Computed values

| compound | symmetry | method | atomic volume [Å3/atom] |
|---|---|---|---|
| TlCeAlSe4 | P21/m | r²SCAN+rVV10 | 27.4 |
| calcium rhodium indium antimonide (Ca₂Rh₄InSb₃) | P-4m2, no. 115 | r2SCAN | 21.0 |
| intermetallic Sr₂Pd₅Au₁₂ | R-3m, no. 166 | r2SCAN | 19.1 |
| Tl2Ce2NpS6 | C2/m | r²SCAN+rVV10 | 29.6 |